DFT-PBEsol gives In2BNP2 (Cm) (remark: without LO-TO splitting) a top optical phonon of 934 cm-1.
DFT-r2SCAN predicts that monoclinic Ge2O7Y2 (C2/m, monoclinic) ((001) in-plane biaxial strain of +1%) (remark: without LO-TO splitting) has a top optical phonon of 952 cm-1.
PET-OMat-S (machine-learned potential) predicts that Hg2GeSiAs4 (I-4) (+2% uniaxial strain along [001], other dimensions held) (remark: without LO-TO splitting) has a top optical phonon of 335 cm-1.
DFT-PBEsol gives tetragonal La2MgO6Si (I4/m, tetragonal) ((001) in-plane biaxial strain of +1.2%) (remark: without LO-TO splitting) a top optical phonon of 749 cm-1.
HSEsol gives YPd (Cmcm) (remark: without LO-TO splitting) a top optical phonon of 176 cm-1.
DFT-PBEsol predicts that cubic CuPRu (F-43m, cubic) (remark: without LO-TO splitting) has a top optical phonon of 369 cm-1.
AM05 predicts that tetragonal AsLiO4Zn (I-4, tetragonal) (in the LiZnPO4 lattice) (remark: without LO-TO splitting) has a top optical phonon of 776 cm-1.
r²SCAN+D3(BJ)-ATM gives Li3SbTe4 (I-42m) (remark: without LO-TO splitting) a top optical phonon of 355 cm-1.
DFT-r2SCAN gives rhombohedral Cd6Te7Zn (R3m, rhombohedral) (remark: without LO-TO splitting) a top optical phonon of 182 cm-1.
DFT-PBEsol predicts that trigonal ordered LiNbSe1.5S0.5 (P3m1, trigonal) (uniaxial [11-20] strain of +3%) (remark: without LO-TO splitting) has a top optical phonon of 413 cm-1.
DFT-r2SCAN predicts that rhombohedral AsCdLuS (R3m, rhombohedral) (in the CdInAsS lattice) (remark: without LO-TO splitting) has a top optical phonon of 305 cm-1.
DFT (LDA) predicts that 1T-HfSe2 (P-3m1) (+1.6% uniaxial strain along [1-100], other dimensions held) (remark: without LO-TO splitting) has a top optical phonon of 217 cm-1.
DFT (LDA) predicts that Sn7C (Pmm2) (+1.5% uniaxial strain along [001]) (remark: without LO-TO splitting) has a top optical phonon of 503 cm-1.
DFT-PBEsol gives monoclinic BaCd2Cs2O4 (C2/m, monoclinic) (remark: without LO-TO splitting) a top optical phonon of 478 cm-1.
DFT-HSE06 predicts that D022 NbPd3 (I4/mmm) (+5.4% shear strain between [110] and [001]) (remark: without LO-TO splitting) has a top optical phonon of 215 cm-1.
DFT-PBEsol predicts that rhombohedral BrF2Li (R-3m, rhombohedral) (remark: without LO-TO splitting) has a top optical phonon of 477 cm-1.
PET-MAD-S 1.6 (machine-learned potential) predicts that orthorhombic MoPt4V (Pmmm, orthorhombic) (in the NbMoPt4 lattice) (remark: without LO-TO splitting) has a top optical phonon of 205 cm-1.
DFT-PBEsol gives NaAlAsH (P63mc) (at 12 GPa) (remark: without LO-TO splitting) a top optical phonon of 1770 cm-1.
DFT-PBEsol predicts that RbTlPdF3Br (Pm) (+2% biaxial strain in the (001) plane, other dimensions held) (remark: without LO-TO splitting) has a top optical phonon of 500 cm-1.
N12 predicts that tetragonal BeOsSi (I4mm, tetragonal) (remark: without LO-TO splitting) has a top optical phonon of 592 cm-1.
PET-MAD-S 1.6 (machine-learned potential) predicts that cubic F6Na2Pt (Fm-3m, cubic) (remark: without LO-TO splitting) has a top optical phonon of 611 cm-1.
PET-MAD-S 1.6 (machine-learned potential) gives triclinic ordered Zn1.5Cd0.5BiPN4 (P1, triclinic) (in the Zn3CdIn2P2N8 lattice) (remark: without LO-TO splitting) a top optical phonon of 950 cm-1.
DFT-PBEsol gives orthorhombic Nb5Pd (Cmmm, orthorhombic) ((010) in-plane biaxial strain of +2%) (remark: without LO-TO splitting) a top optical phonon of 224 cm-1.
PET-OMAD-S (machine-learned potential) predicts that InTeS (Cmcm) (at 1.5 GPa) (remark: without LO-TO splitting) has a top optical phonon of 252 cm-1.